DFT results

formula  case  theory  remark  enthalpy at 298 K relative to the separated reactants [kJ/mol]
gas-phase WH2Br3···AlH3 adduct formed prior to ligand exchange to WH3Br2 and AlH2Br  in the doublet electronic state  r²SCAN-D4//ωB97X-D3(BJ)  not checked against measurements; strong spin-orbit coupling is left out  -124.9
reactant complex of the gas-phase ligand exchange Al(C2H5)2(CH3) + Al(CH3)3 → Al(C2H5)(CH3)2 + Al(C2H5)(CH3)2  singlet spin state  r²SCAN-D4//ωB97X-D3(BJ)  not checked against measurements  -99.1
intermediate of the gas-phase ligand exchange ScCp2Cl + Al(CH3)3 → Sc(CH3)CpCl + Al(CH3)2Cp  on the singlet surface, new bonds made with the old ones still present  PBE0-D3(BJ)//ωB97X-D3(BJ)  not checked against measurements  -36.7
product complex of the gas-phase silylation Mo(CH2CHCH2)Cp(CO)2 + SiH2Cl2 → Mo(SiHCl2)Cp(CO)2 + CH3CHCH2  singlet spin state  PW6B95-D3(BJ)//ωB97X-D3(BJ)  not checked against measurements  -67.5
product complex of the gas-phase ligand exchange ScCp2Cl + GeH4 → ScHCp2 + GeH3Cl  singlet spin state  PBE0-D3(BJ)//ωB97X-D3(BJ)  not checked against measurements  79.1
reactant complex of the gas-phase ligand exchange Rh(Me-amd)(CO)2 + AlCl3 → RhCl(CO)2 + Al(Me-amd)Cl2  singlet; Me-amd: N,N'-dimethylacetamidinate  PBE0-D3(BJ)//ωB97X-D3(BJ)  not checked against measurements  -170.6
pre-reactive complex of the gas-phase protonolysis reaction Ta(N(CH3)2)5 + CH3OH -> Ta(N(CH3)2)4(CH3O) + HN(CH3)2  singlet spin state  PW6B95-D3(BJ)//ωB97X-D3(BJ)  not checked against measurements  -34.1
gas-phase SiH3N(CH3)2···SnCl4 adduct formed prior to ligand exchange to SiH2ClN(CH3)2 and SnHCl3  singlet spin state  PBE0-D3(BJ)//ωB97X-D3(BJ)  not checked against measurements  -44.7
the product complex of the gas-phase abstraction Pt(CH3)3Cp + O → Pt(CH2)(CH3)2Cp + OH  triplet  r²SCAN-D4//ωB97X-D3(BJ)  not checked against measurements  -72.1
product-side complex of the gas-phase silylation Mo(N(CH3)2)4 + Si2H6 = Mo(N(CH3)2)3(SiH3) + SiH3N(CH3)2  singlet spin state  r²SCAN-D4//ωB97X-D3(BJ) (ωB97X-V for some structures)  not checked against measurements  14.7
intermediate in the gas-phase exchange of ligands between MoBr4 and BCl3 to give MoBr3Cl and BBrCl2  triplet PES, product bonds already made and reactant bonds still in place  PW6B95-D3(BJ)//ωB97X-D3(BJ)  not checked against measurements  12.4
the product complex of the gas-phase ligand exchange Mo((CH3)3CN)2Cl2 + AlH3 → MoH((CH3)3CN)2Cl + AlH2Cl  singlet  PBE0-D3(BJ)//ωB97X-D3(BJ)  not checked against measurements  -185.5
the reactant complex of the gas-phase ligand exchange HfHI3 + AlH3 → HfH2I2 + AlH2I  singlet  ωB97M-V//ωB97X-D3(BJ)  not checked against measurements  -160.9
the reactant complex of the gas-phase insertion SiH2Cl2 + GeH2 → GeH2ClSiH2Cl  singlet  PW6B95-D3(BJ)//ωB97X-D3(BJ)  not checked against measurements  -39.2
gas-phase NiCl2···SiH2Cl2 adduct formed prior to ligand exchange to NiHCl and SiHCl3  total spin 1  r²SCAN-D4//ωB97X-D3(BJ)  not checked against measurements  -38.4
reactant complex of the gas-phase oxidative addition Ru(cymene) + Si2H6 → Ru(cymene)(SiH3)2  triplet; cymene: p-cymene  PBE0-D3(BJ)//ωB97X-D3(BJ) (ωB97X-V for some structures)  not checked against measurements  -16.2
reactant complex of the gas-phase protolysis Pt(CH3)Cp(OH)2 + H2O → PtCp(OH)3 + CH4  singlet spin state  PW6B95-D3(BJ)//ωB97X-D3(BJ)  not checked against measurements  -44.3
the reactant complex of the gas-phase abstraction WOCl4 + GeH3 → WOCl3 + GeH3Cl  doublet  PW6B95-D3(BJ)//ωB97X-D3(BJ)  not checked against measurements; strong spin-orbit coupling is left out  -31.8
the reactant complex of the gas-phase ligand exchange ReF6 + AlH(CH3)2 → ReHF5 + Al(CH3)2F  doublet  PW6B95-D3(BJ)//ωB97X-D3(BJ)  not checked against measurements; strong spin-orbit coupling is left out  -25.5
product complex for the gas-phase ligand-exchange reaction Mo(CH3)3Cl2 + Al(CH3)3 → Mo(CH3)4Cl + Al(CH3)2Cl  in the doublet electronic state  ωB97M-V//ωB97X-D3(BJ)  not checked against measurements  -102.1
the reactant complex of the gas-phase reaction CoCp(CO)2 + Si(OCH3)(OSiH3)3 → Co(CH3O)(CO)2 + Si(OSiH3)3(cyclo[CHCHCHCHCH])  singlet; second reactant: a molecular model of a methoxy group; surface modeled: silica  r²SCAN-D4//ωB97X-D3(BJ)  not checked against measurements  -23.1
the reactant complex of the gas-phase abstraction Sc(Me-amd)3 + OH → Sc(CH3NC(CH2)NCH3)(Me-amd)2 + H2O  doublet; Me-amd: N,N'-dimethylacetamidinate  ωB97M-V//ωB97X-D3(BJ)  not checked against measurements  -141.3
the reactant complex of the gas-phase protolysis MoOCl3F + HF → MoOCl2F2 + HCl  singlet  r²SCAN-D4//ωB97X-D3(BJ)  not checked against measurements  -29.8
reactant complex of the gas-phase abstraction Rh(EtCp)(cod) + OH → Rh(cyclo[C(CH2CH2)CHCHCHCH])(cod) + H2O  doublet; cod: 1,5-cyclooctadiene  ωB97M-V//ωB97X-D3(BJ)  not checked against measurements  -71.2
reactant complex for gas-phase oxidative addition of CH3OH to Rh(CH2CHCH2)(CO) to give RhH(CH2CHCH2)(CH3O)(CO)  singlet spin state  r²SCAN-D4//ωB97X-D3(BJ)  not checked against measurements  -83.4
gas-phase RuF5···SiH(CH3)3 adduct formed prior to ligand exchange to RuHF4 and SiF(CH3)3  2S + 1 = 4  PBE0-D3(BJ)//ωB97X-D3(BJ)  not checked against measurements  -122.7
reactant complex of the gas-phase protolysis MoH2Cp2 + HBr → MoHCp2Br + H2  singlet spin state  PBE0-D3(BJ)//ωB97X-D3(BJ)  not checked against measurements  -40.3
reactant complex of the gas-phase abstraction Cu(P(CH3)3)(acac) + O → Cu(P(CH2)(CH3)2)(acac) + OH  triplet; acac: acetylacetonate  ωB97M-V//ωB97X-D3(BJ)  not checked against measurements  -160.3
reactant complex of the gas-phase oxidative addition Ru(cymene) + CH3OH → RuH(cymene)(CH3O)  triplet; cymene: p-cymene  PW6B95-D3(BJ)//ωB97X-D3(BJ) (ωB97X-V for some structures)  not checked against measurements  -55.5
reactant complex of the gas-phase ligand exchange CuCl + Si(CH3)3(N(CH3)2) → Cu(N(CH3)2) + SiCl(CH3)3  singlet spin state  PW6B95-D3(BJ)//ωB97X-D3(BJ)  not checked against measurements  -166.5
product complex of the gas-phase protolysis Ti(N(CH3)2)4 + (CH3)3CNH2 → Ti((CH3)3CNH)(N(CH3)2)3 + HN(CH3)2  singlet spin state  PBE0-D3(BJ)//ωB97X-D3(BJ)  not checked against measurements  -22.5
reactant adduct in the vapor-phase protolysis step In(CH3)2(NH2) + NH3 → In(CH3)(NH2)2 + CH4  singlet spin state  ωB97M-V//ωB97X-D3(BJ)  not checked against measurements  -61.5